DFT results

According to WC, tantalum carbide (TaC) (space group P6₃/mmc, no. 194) (started as NiAs type) (remark: doubtful: it includes the strain energy of another functional's geometry) has an energy relative to the rock-salt phase of 365.7 meV/atom.

According to PET-MAD-S 1.6 (machine-learned potential), bismuth monotelluride (BiTe) (space group P6₃/mmc, no. 194) has an energy relative to the rock-salt phase of 178.4 meV/atom.

According to PET-MAD-S 1.6 (machine-learned potential), zincblende zinc selenide (space group F4̄3m, no. 216) (started as R3m) has an energy relative to the rock-salt phase of -327.7 meV/atom.